Calculated properties

Calculations on a nearest-neighbor C_N–V_N pair in 2H-AlN (charge +3, spin 1/2, about Cs symmetry, nucleus: Al with 4 N at 1.88 to 1.92 Å, 4.82 Å from the atom with the most spin, mean of 2 alike) with HSE06 hybrid DFT yield a ²⁷Al C_Q of 2.45 MHz, an EFG asymmetry (V_xx − V_yy)/V_zz of 0.80, a ∫(ρ↑ − ρ↓) dV over the atom's Voronoi cell of 0.006 electrons, a s contribution to the site's PAW-sphere spin magnetisation of 0.001 electrons, a PAW-sphere p spin population of the atom of 0.003 electrons and a d-projected spin magnetization within the atom's PAW sphere of 0.001 electrons.
With PBEsol on HSE06 geometries, we obtain for N_i in sapphire (Al2O3) (charge 0, spin 1/2, about C1 symmetry, nucleus: Al with 6 O at 1.72 to 1.98 Å, 2.51 Å from the atom with the most spin) a ²⁷Al C_Q of -15.4 MHz and a ∫(ρ↑ − ρ↓) dV over the atom's Voronoi cell of 0.005 electrons.